{"compound": "zinc-blende boron arsenide", "system": "P = 5 GPa", "method": "GLLB-SC", "hole mass (harmonic mean over directions) [m_e]": 0.235}
{"compound": "cubic calcium fluoride", "system": "ε_biax = -1% in the (001) plane", "method": "PBE+D3(BJ)", "hole mass (harmonic mean over directions) [m_e]": 1.942, "energy relative to the unstrained cell [meV/atom]": 1.921, "mean in-plane stress, positive in tension [GPa]": -1.840}